[PET-OMat-S+D3(BJ) (machine-learned potential)] trigonal Pb3Mg3Se5Te (space group P3m1): atomic volume = 32.7 Å³/atom